{"formula": "TlHgYMg(110)", "sg": "F-43m", "case": "15.3 Å film", "xc": "SevenNet-0 (machine-learned potential)", "specific surface energy [J m-2]": 0.50}
{"formula": "As5P", "sg": "Aem2", "xc": "DFT-LDA", "polycrystalline shear modulus in the Voigt-Reuss-Hill approximation [GPa]": 20.71, "modulus of elasticity (Hill average) [GPa]": 53.66, "ν (Hill average)": 0.296}
{"formula": "Zn4AgBa5", "sg": "P4/mmm", "xc": "HSEsol", "N(E) within ~0.2 eV of E_F [states/eV per atom]": 0.757}
{"formula": "ScZr4In", "sg": "Cmmm", "case": "(010) surface, 21.2 Å film", "xc": "r²SCAN", "N(E) within ~0.2 eV of E_F [states/eV per atom]": 1.329}
{"formula": "Th3P4-type La3Se4", "case": "point defect Zr(La), 1 in 12", "xc": "MACE-MPA-0 (machine-learned potential)", "substitution energy [eV]": 2.78}
{"formula": "Be4B", "sg": "P4/nmm", "case": "point defect Zn(Be) (11-fold site), 12.5% Zn", "xc": "GGA-PBEsol", "N(E) within ~0.4 eV of E_F [states/eV per atom]": 0.103}
{"formula": "SnMgO2", "sg": "Pmm2", "xc": "r2SCAN+rVV10", "computed bandgap [eV]": 1.43}
{"formula": "IrCs2FCl5(100)", "sg": "I4mm", "case": "14.2 Å film", "xc": "HSE", "IP [eV]": 6.99}
{"formula": "AlZnTi2", "sg": "P4/mmm", "case": "point defect Al(Zn)^0, 32-atom cell", "xc": "TM", "N(E) within ~0.4 eV of E_F [states/eV per atom]": 0.922}
{"formula": "Cd4Sr6GeP7", "sg": "P1", "case": "middle pair", "xc": "PET-OMat-S (machine-learned potential)", "defect pairing energy (negative when pairing is favourable) [eV]": 0.310}
{"formula": "GeTe", "case": "sheet", "xc": "HSE", "conduction band minimum below the vacuum level [eV]": 3.31}
{"formula": "4Hb-TaS2", "case": "point defect Br(S) (site 1 of 2), 1 in 24", "xc": "r2SCAN+D3(BJ)-ATM", "substitution energy [eV]": 0.28}
{"formula": "Sn3Pb4S5Se2", "sg": "Cm", "case": "point defect Pb(Sn)^0 (site 1 of 3), 42-atom cell, from the pure elements", "xc": "r²SCAN", "E_f [eV]": -0.55}
{"formula": "AlAuCa", "sg": "P-62m", "xc": "DFT-LDA", "N(E) within ~0.2 eV of E_F [states/eV per atom]": 0.558}
{"formula": "Mo4Nb3Ti", "sg": "Pmmm", "case": "vanadium incorporated on the Nb sublattice (site 1 of 2), 1 in 12", "xc": "r²SCAN", "N(E) within ~0.4 eV of E_F [states/eV per atom]": 0.949}
{"formula": "ScPSe", "sg": "P4/nmm", "case": "point defect As(P), 12.5% As", "xc": "GGA-PBEsol", "remark": "doubtful: differences from other cells or methods may come from unequal k-meshes, smearings or other settings", "average distance from the dopant site to its 8 nearest neighbors [angstrom]": 2.709}